{"formula": "La8Pt2Se2TeS3", "sg": "C2/m, No. 12", "case": "(100) in-plane biaxial strain of -0.75%", "xc": "r2SCAN", "lattice parameter along the a axis [Å]": 15.00, "length of lattice vector b [Å]": 8.406, "unit-cell parameter c [Å]": 8.574, "volumetric mass density [g/cc]": 7.017, "mean distance to the closest neighbouring atom [Å]": 2.948, "shortest Se–neighbor distance in the first coordination shell [Å]": 3.002}
{"formula": "In4SnSb2Se", "sg": "I-42m", "xc": "PBEsol", "isotropic shear modulus μ (Hill approximation) [GPa]": 18.76, "E_VRH [GPa]": 48.66, "elastic stiffness constant C11 [GPa]": 55.89, "elastic stiffness constant C12 [GPa]": 32.58, "elastic stiffness constant C13 [GPa]": 31.55, "elastic stiffness constant C33 [GPa]": 56.74}
{"formula": "HfFeIr6", "sg": "Fm-3m", "xc": "SevenNet-0 (machine-learned potential)", "remark": "not the ground state", "ΔE_f [eV atom⁻¹]": -0.36}
{"formula": "rubidium iron fluoride RbFeF6", "sg": "R-3, No. 148", "case": "cell parameters taken from KFeF6", "xc": "PBEsol", "isotropic shear modulus μ (Hill approximation) [GPa]": 10.87, "E_VRH [GPa]": 28.52, "elastic stiffness constant C11 [GPa]": 43.79, "elastic stiffness constant C12 [GPa]": 15.92, "elastic stiffness constant C13 [GPa]": 11.07, "elastic stiffness constant C33 [GPa]": 66.22}
{"formula": "Ge3Bi2Te6", "sg": "R3m, No. 160", "case": "pressure: 2 GPa", "xc": "LDA", "DOS within ~0.4 eV of E_F [states/eV per atom]": 0.259}
{"formula": "lithium tantalum oxide Li3TaO4", "sg": "Pmn21, No. 31", "case": "pressure: 2.5 GPa", "xc": "HSE06", "lattice parameter along the a axis [Å]": 6.879, "length of lattice vector b [Å]": 5.896, "unit-cell parameter c [Å]": 4.039, "volumetric mass density [g/cc]": 5.387, "mean distance to the closest neighbouring atom [Å]": 1.921, "shortest Ta–neighbor distance in the first coordination shell [Å]": 1.864}
{"formula": "Ba2Li3Se2Te2", "sg": "I4/mmm, No. 139", "xc": "r2SCAN", "calculated VBM–CBM gap [eV]": 0.00}
{"formula": "Al2SSe2", "sg": "I41md, No. 109", "xc": "HSE06", "calculated min. direct gap [eV]": 3.606, "directionally averaged hole effective mass (harmonic mean) [m_e]": 0.523}
{"formula": "Na2AlGaSSe3", "sg": "P1, No. 1", "xc": "TM", "calculated VBM–CBM gap [eV]": 2.68}
{"formula": "Zr4S2Se5Te", "sg": "P3m1", "case": "-0.75% biaxial strain in the (0001) plane", "xc": "r2SCAN+rVV10", "DOS within ~0.4 eV of E_F [states/eV per atom]": 0.195}
{"formula": "Hg2Zn3S2Te3", "sg": "R3m, No. 160", "case": "-1.5% [1-100] uniaxial strain", "xc": "PBEsol", "mean atomic volume [Å³ per atom]": 26.8}
{"formula": "Ba6Au3Sb2As", "sg": "C2/m, No. 12", "case": "C2/m-type ordering", "xc": "PBEsol", "ΔE_f [eV atom⁻¹]": -0.94}